DFT results

## reaction Ti(cyclo[CCHCHCHCH])Cl3* → TiCl3* + cyclo[CCHCHCHCH]* on Si/Ti-terminated C54-TiSi2(131) (axes a < b < c)
rev-vdW-DF2 results
remark: the saddle has no imaginary mode on a rigid slab; close to its periodic image, so may depend on the cell's size; the barrier may be too low, as DFT didn't follow the whole path; the saddle is mainly another motion than the bond's breaking
Ti-C bond length in the transition state (breaking bond): 4.05 Å
Q_ads^TS (Bader, net): -1.78 e
ZPE difference between transition state and initial state: -0.01 eV

## reaction Ti(CH3)2Cp2* → Ti(CH3)Cp2* + CH3* on Si/Ti-terminated Ti5Si3(0001)
rev-vdW-DF2 results
remark: the program warned about an electronic state
Ti-C bond length in the transition state (breaking bond): 3.04 Å
absolute value of the transition-state imaginary frequency, frozen slab: 174 cm⁻¹
Q_ads^TS (Bader, net): -0.96 e
ZPE difference between transition state and initial state: -0.05 eV